Calculated properties

1. 4H-silicon carbide (space group P63mc), carbon-site sulfur (S_C), 4H polytype, hexagonal (h) C site, charge +2, no free-carrier scattering, 1e20 defects/cm³, averaged over directions: PBEsol (partly with r²SCAN force constants) + T-matrix and Boltzmann transport (remark: the same calculation in r2SCAN missed its lab check on dopants that give free carriers) lattice thermal conductivity κ_L at room temperature in the mass-only approximation for defect scattering 339 W m⁻¹ K⁻¹
2. wurtzite aluminum nitride, interstitial tantalum atom (Ta_i), charge +5, no free-carrier scattering, averaged over directions: PBEsol (partly with r²SCAN force constants) + T-matrix and Boltzmann transport (remark: the same calculation in r2SCAN missed its lab check on dopants that give free carriers; the defect's scattering is probably a little low) κ_L at room temperature with 1 × 10¹⁷ defects/cm³ 310 W m⁻¹ K⁻¹, k_L (300 K, defect conc. 1e18 cm⁻³) 288 W m⁻¹ K⁻¹, 300 K lattice thermal conductivity at a defect density of 1E19 cm-3 193 W m⁻¹ K⁻¹, lattice thermal conductivity (LTC) with 1 × 10^20 defects/cm^3 at room temperature 64.1 W m⁻¹ K⁻¹